tetragonal GaCu2BTe4 (I-4, tetragonal), +0.5% strain applied along the [100] axis; DFT-LDA; theoretical bandgap energy: 0.7 eV
BaSrCu2As2 (P-3m1), on the lattice of BaSrPt2As2; HSE06 hybrid DFT; theoretical bandgap energy: 0.0 eV
cubic SnBaO3 (Pm-3m, cubic); N12; theoretical bandgap energy: 1.0 eV; vs measured: band gap = 3.0 eV (perovskite, approximate)
CdAt2 (R-3m), at 0.5 GPa; AM05; theoretical bandgap energy: 1.3 eV
orthorhombic CuNiPtSc (Pmmm, orthorhombic); HSE06 hybrid DFT; theoretical bandgap energy: 0.0 eV
monoclinic LaAcCs2TeS3 (Pm, monoclinic), in the Cs2AcLaSeS3 lattice; BLYP; theoretical bandgap energy: 2.0 eV
trigonal Ge2Si (P-3m1, trigonal), +1.5% biaxial (0001) strain at constant perpendicular cell length; HSE06 hybrid DFT; theoretical bandgap energy: 0.9 eV
Ge7S2SeTe4 (R3m); r²SCANh; theoretical bandgap energy: 0.5 eV
tetragonal AlCuRu2 (P4mm, tetragonal), in the Ag2CuAl lattice; r2SCAN meta-GGA; theoretical bandgap energy: 0.0 eV
Rb3NbSeTe3 (R3m), -2.4% biaxial strain in the (0001) plane; r2SCAN meta-GGA; theoretical bandgap energy: 1.4 eV
Al3BN4 (P-43m), at 3 GPa; HSE06 hybrid DFT; theoretical bandgap energy: 4.7 eV
tetragonal AlTi4Ge (I422, tetragonal); HSE06 hybrid DFT; theoretical bandgap energy: 0.0 eV
Sn2ZnO3 (P21/m); DD-RSH-CAM; theoretical bandgap energy: 3.0 eV
InGaAl2O6 (R-3), +1% uniaxial strain along [0001], other dimensions held; r2SCAN meta-GGA; theoretical bandgap energy: 3.9 eV
rhombohedral BaSrNH (R3m, rhombohedral); HSE06 hybrid DFT; theoretical bandgap energy: 2.6 eV
orthorhombic AuAs (Cmcm, orthorhombic); DFT-LDA; theoretical bandgap energy: 0.0 eV
triclinic V2Mg2O7 (P-1, triclinic), biaxial ε∥ = -1%, (010) plane; HSE06 hybrid DFT; theoretical bandgap energy: 4.3 eV
monoclinic ZnSbO2F (P2_1/m, monoclinic); DD-r²SCANH+SOC; theoretical bandgap energy: 5.0 eV
orthorhombic InSc2YN4 (Cmmm, orthorhombic), +1% biaxial (001) strain at constant perpendicular cell length; GGA-PBEsol; theoretical bandgap energy: 0.7 eV
2H-NbS2, +2% strain applied along the [11-20] axis; MS-B86bl; theoretical bandgap energy: 0.0 eV; vs measured: unstrained NbS2 (2H, P63/mmc): band gap = 0 eV (a metal, no gap)
GaAs, +1.5% strain applied along the [001] axis; r²SCANh; theoretical bandgap energy: 1.4 eV; vs measured: unstrained GaAs (F-43m): band gap = 1.5 eV (300 K)
trigonal NbLiO3; PBEsol+DMFT; theoretical bandgap energy: 4.9 eV; vs measured: band gap = 4.19 eV (ultraviolet reflectivity)
monoclinic HgCu2GeS2Te2 (C2, monoclinic); HSE06 hybrid DFT; theoretical bandgap energy: 0.8 eV
rhombohedral Ba2SSe (R3m, rhombohedral); HSE06 hybrid DFT; theoretical bandgap energy: 3.0 eV
α-SnS (Pnma, orthorhombic), +2% strain applied along the [001] axis; GGA-PBEsol (remark: doubtful: it relaxed to a cell whose proportions differ from the given one's by over 8%); theoretical bandgap energy: 0.6 eV; vs measured: unstrained SnS (Pnma): band gap = 1.09 eV
In5GaP4Sb2 (C222), +1% uniaxial strain along [010], other dimensions held; B1WC; theoretical bandgap energy: 0.5 eV
PtAu (R-3m); HSE06 hybrid DFT; theoretical bandgap energy: 0.0 eV; vs measured: Au0.5Pt0.5 (alloy): band gap = 0 eV (metallic, no gap)
cubic Na3AsSe4 (I-43m, cubic), in the Na3PSe4 lattice; HSE06 hybrid DFT; theoretical bandgap energy: 1.6 eV
rhombohedral Ag2AuPt (R3m, rhombohedral); HSE06 hybrid DFT; theoretical bandgap energy: 0.0 eV
rutile SnO2 (P42/mnm); HSE06 hybrid DFT; theoretical bandgap energy: 2.8 eV; vs measured: band gap = 3.6 eV (tetragonal)
RhF3 (R-3c); HSE06 hybrid DFT; theoretical bandgap energy: 2.9 eV
trigonal Hg5PbS2Te4 (P3m1, trigonal); GGA-PBEsol; theoretical bandgap energy: 0.0 eV